DFT results

We ran r²SCAN+rVV10 on orthorhombic Zn$_{2}$MgSe$_{3}$ [Imm2, orthorhombic] and found that its net magnetization is 0.00 μ_B/atom. We ran r²SCAN on a (21$\bar{3}$0)-oriented hexagonal GaZr$_{2}$N surface [P6$_{3}$/mmc, hexagonal] and found that its surface formation energy is 1.79 J/m².